## CrFe4Pd15 [P4/mmm]
r2SCAN results
shortest Fe–Pd distance: 2.69 angstrom
shortest Pd–Pd distance: 2.71 angstrom
shortest Cr–Pd distance: 2.74 angstrom

## Y6CN2S3 [C2/m]
r2SCAN results
shortest Y–C distance: 2.49 angstrom
shortest Y–N distance: 2.49 angstrom
shortest Y–S distance: 2.78 angstrom

## Ag5Br4F [R3m]
r2SCAN+rVV10 results
shortest Ag–F distance: 2.22 angstrom
shortest Ag–Br distance: 2.65 angstrom

## La4AsSe3 [Cmmm]
r2SCAN+rVV10 results
shortest La–As distance: 3.01 angstrom
shortest La–Se distance: 3.05 angstrom

## BaMg2Zn9 [R-3m]
r2SCAN results
shortest Zn–Zn distance: 2.56 angstrom
shortest Mg–Zn distance: 2.99 angstrom
shortest Ba–Zn distance: 3.12 angstrom

## C7H13NO2 [P-1]
r2SCAN+rVV10 results
shortest H–N distance: 1.04 angstrom
shortest C–H distance: 1.09 angstrom
shortest C–O distance: 1.26 angstrom

## BaSb2As [C2/m]
r2SCAN+rVV10 results
shortest As–As distance: 2.49 angstrom
shortest Sb–As distance: 2.67 angstrom
shortest Ba–Sb distance: 3.47 angstrom

## YTaN2 [R-3m]
r2SCAN results
shortest Ta–N distance: 2.21 angstrom
shortest Y–N distance: 2.40 angstrom